Simulation summary

| crystal | symmetry | functional | result |
|---|---|---|---|
| LiHgRhF6 | P-31c | r2SCAN meta-GGA | number of electrons in occupied 5d states per Hg atom 9.9; barycentre of the filled part of the Hg 5d band referenced to the valence band edge Ev -5.12 eV; number of electrons in occupied 4d states per Rh atom 7.0; barycentre of the filled part of the Rh 4d band referenced to the valence band edge Ev -1.82 eV; number of electrons in occupied 2p states per F atom 5.6; barycentre of the filled part of the F 2p band referenced to the valence band edge Ev -4.36 eV |
| Sm4Ge3S12 | R3c | r2SCAN meta-GGA | number of electrons in occupied 5d states per Sm atom 1.7; number of electrons in occupied 4s states per Ge atom 1.2; barycentre of the filled part of the Ge 4s band referenced to the valence band edge Ev -9.96 eV; number of electrons in occupied 4p states per Ge atom 2.2; number of electrons in occupied 3p states per S atom 4.6; barycentre of the filled part of the S 3p band referenced to the valence band edge Ev -2.23 eV |
| Cs2SnAs2O6 | P-3m1 | r2SCAN meta-GGA | number of electrons in occupied 5p states per Cs atom 5.9; barycentre of the filled part of the Cs 5p band referenced to the valence band edge Ev -7.53 eV; number of electrons in occupied 5s states per Sn atom 0.7; barycentre of the filled part of the Sn 5s band referenced to the valence band edge Ev -7.04 eV; number of electrons in occupied 5p states per Sn atom 0.9; barycentre of the filled part of the Sn 5p band referenced to the valence band edge Ev -4.59 eV |
| Sr3In2Sn2 | C2/m | r2SCAN meta-GGA | number of electrons in occupied 5s states per In atom 1.2; centre of gravity of the occupied In 5s states with respect to the Fermi energy -5.99 eV; number of electrons in occupied 5p states per In atom 2.6; centre of gravity of the occupied In 5p states with respect to the Fermi energy -2.25 eV; number of electrons in occupied 5s states per Sn atom 1.6; centre of gravity of the occupied Sn 5s states with respect to the Fermi energy -7.09 eV |
| MnPd4Ag3 | I4/mmm | r2SCAN meta-GGA | number of electrons in occupied 3d states per Mn atom 5.4; centre of gravity of the occupied Mn 3d states with respect to the Fermi energy -3.02 eV; number of electrons in occupied 4d states per Pd atom 9.5; centre of gravity of the occupied Pd 4d states with respect to the Fermi energy -2.21 eV; number of electrons in occupied 4d states per Ag atom 9.8; centre of gravity of the occupied Ag 4d states with respect to the Fermi energy -4.41 eV |
| V3Rh2Ir | Ima2 | r2SCAN meta-GGA | number of electrons in occupied 3d states per V atom 3.8; centre of gravity of the occupied V 3d states with respect to the Fermi energy -2.35 eV; number of electrons in occupied 4d states per Rh atom 8.2; centre of gravity of the occupied Rh 4d states with respect to the Fermi energy -3.50 eV; number of electrons in occupied 5d states per Ir atom 7.9; centre of gravity of the occupied Ir 5d states with respect to the Fermi energy -3.90 eV |
| Y2ScZnN | P4/mmm | r2SCAN meta-GGA | number of electrons in occupied 2p states per N atom 4.2; centre of gravity of the occupied N 2p states with respect to the Fermi energy -4.04 eV |
| KLa2AgS4 | Cmcm | r²SCAN+rVV10 | number of electrons in occupied 3p states per K atom 6.0; barycentre of the filled part of the K 3p band referenced to the valence band edge Ev -13.02 eV; number of electrons in occupied 4d states per Ag atom 9.8; barycentre of the filled part of the Ag 4d band referenced to the valence band edge Ev -3.46 eV; number of electrons in occupied 5d states per La atom 1.8; number of electrons in occupied 4f states per La atom 0.2 |
| RbRe2O4F7 | P2/c | r²SCAN+rVV10 | number of electrons in occupied 4p states per Rb atom 6.0; barycentre of the filled part of the Rb 4p band referenced to the valence band edge Ev -6.66 eV; number of electrons in occupied 5d states per Re atom 3.7; barycentre of the filled part of the Re 5d band referenced to the valence band edge Ev -4.62 eV; number of electrons in occupied 2p states per O atom 4.5; barycentre of the filled part of the O 2p band referenced to the valence band edge Ev -1.95 eV |
| SrLa2YCo | P4/mmm | r2SCAN meta-GGA | number of electrons in occupied 3d states per Co atom 7.9; centre of gravity of the occupied Co 3d states with respect to the Fermi energy -1.79 eV |
| Hf4FeAl | P4/mcc | r2SCAN meta-GGA | number of electrons in occupied 5d states per Hf atom 3.0; centre of gravity of the occupied Hf 5d states with respect to the Fermi energy -1.65 eV; number of electrons in occupied 3d states per Fe atom 6.9; centre of gravity of the occupied Fe 3d states with respect to the Fermi energy -1.87 eV; number of electrons in occupied 3p states per Al atom 2.5; centre of gravity of the occupied Al 3p states with respect to the Fermi energy -2.37 eV |
| YbPtAs | P6_3/mmc | r2SCAN meta-GGA | number of electrons in occupied 5d states per Yb atom 1.8; number of electrons in occupied 4f states per Yb atom 13.6; centre of gravity of the occupied Yb 4f states with respect to the Fermi energy -0.73 eV; number of electrons in occupied 5d states per Pt atom 9.0; centre of gravity of the occupied Pt 5d states with respect to the Fermi energy -3.47 eV; number of electrons in occupied 4s states per As atom 1.4 |
| Sr2Ca6Mn8O23 | Pmm2 | r²SCAN+U | number of electrons in occupied 3d states per Mn atom 4.8; centre of gravity of the occupied Mn 3d states with respect to the Fermi energy -4.74 eV; number of electrons in occupied 2p states per O atom 5.1; centre of gravity of the occupied O 2p states with respect to the Fermi energy -3.42 eV |
| CaAl2GeO6 | C2/c | r2SCAN meta-GGA | number of electrons in occupied 2p states per O atom 5.2; barycentre of the filled part of the O 2p band referenced to the valence band edge Ev -2.44 eV |
| Cd3AsCl3 | Pnma | r²SCAN+rVV10 | number of electrons in occupied 3p states per Cl atom 5.7; barycentre of the filled part of the Cl 3p band referenced to the valence band edge Ev -2.85 eV |
| LaNbO4 | Cmc21 | r2SCAN meta-GGA | number of electrons in occupied 5d states per La atom 1.0; barycentre of the filled part of the La 5d band referenced to the valence band edge Ev -2.44 eV; number of electrons in occupied 4f states per La atom 0.2; barycentre of the filled part of the La 4f band referenced to the valence band edge Ev -1.32 eV; number of electrons in occupied 4d states per Nb atom 2.5; barycentre of the filled part of the Nb 4d band referenced to the valence band edge Ev -3.46 eV |